rev-vdW-DF2//r²SCAN+rVV10 gives tetrakis(dimethylamido)hafnium adsorbed on a full inhibitor layer of trimethoxy(phenyl)silane (bound by SiPh(OMe)3 + H* → SiC8H11O2* + CH4O; 2.1 per nm²) on amorphous SiO2 with 4.1 OH per nm² (1.45 nm² cell) (remark: not checked against measurements; one patch of a glass that a learned potential made; the slab has a lower form) a molecular adsorption energy (negative if bound) of -0.78 eV.